Simulation summary

formula; symmetry; case; method; remark; result
Ag2CrGaO4; C2/m; neutral O vacancy (next to 1 Ag and 3 Ga), 32-atom cell; GAM; -; "net spin moment of the cell 0.001 μB; largest spin moment on one atom 2.924 μB"
Pt₁₂InSn₃; P4/mmm, tetragonal; substitutional Al impurity at the Pt site (site 1 of 5), 1-in-24 replacement; DFT (PBEsol); -; density of states within about 0.4 eV of the Fermi level 0.297 states/eV per atom
Zr₂ZnIn (110) surface; Pmmm, orthorhombic; t_film = 7.4 Å; WC; -; density of states within about 0.2 eV of the Fermi level 1.220 states/eV per atom
NiTa₂Se₆; C2/m, monoclinic; ultrathin sheet, 1-layer slab; HSE06+D3(BJ); -; density of states within about 0.2 eV of the Fermi level 0.146 states/eV per atom
La₃Bi₂Te; Immm, orthorhombic; neutral Te interstitial, vs. pure elements, 30 atoms/cell; HSE06 hybrid DFT; doubtful: it includes the strain energy of another functional's geometry; defect formation energy 1.31 eV
Sr₂CuO₃; Immm, orthorhombic; substitutional Se impurity at the O site (next to 2 Cu), 1-in-15 replacement; BLYP; doubtful: it includes the strain energy of another functional's geometry; substitution energy 3.81 eV
In₄Al₄N₂As₃P₃; Cm, monoclinic; -; r2SCAN meta-GGA; -; "mean distance from As to its 4 nearest neighbours 2.502 Å; mean distance from P to its 4 nearest neighbours 2.457 Å"
TaPd₉Ga₂; P4/mmm, tetragonal; neutral Ta vacancy, vs. pure elements, 48 atoms/cell; DFT (PBEsol); doubtful; defect formation energy 3.89 eV
YScAu2Ga2; -; (11-20) film, about 9 Å thick, with Hg for the outermost Au; BEEF-vdW; -; work function 4.57 eV
Ba₂AuO₂Cl; R3̄m, rhombohedral; substitutional I impurity at the Cl site, 1-in-7 replacement; r2SCAN meta-GGA; -; "lattice constant a 4.325 Å; lattice constant c 29.39 Å; mean distance from the doped site to its 12 nearest neighbours 3.667 Å; change in volume per atom 1.702 %"
Fe₁₃Ge₃; Pm3̄m, cubic; substitutional Pd impurity at the Ge site, 1-in-6 replacement; r2SCAN+rVV10; -; "density of states within about 0.4 eV of the Fermi level 0.614 states/eV per atom; spin polarisation near the Fermi level -44.62 %; net spin moment of the cell 69.14 μB; largest spin moment on one atom 2.861 μB"
Ga₆AlSb₇; P1, triclinic; substitutional Si impurity at the Ga site (site 5 of 6), 1-in-12 replacement; r2SCAN meta-GGA; doubtful: it includes the strain energy of another functional's geometry; substitution energy 1.43 eV